First-principles data

La3NbO7 [Cmcm] | DFT-PBEsol (remark: without LO-TO splitting) | maximum zone-center phonon frequency (no LO-TO splitting): 807 cm⁻¹
MnVSe5 [P21/m, no. 11] | hybrid DFT (HSE06) | mean density of states in a window of roughly ±0.4 eV centred on EF: 0.146 states/eV per atom | near-EF spin polarization: 89.77 % | maximum local spin moment: 3.699 Bohr magnetons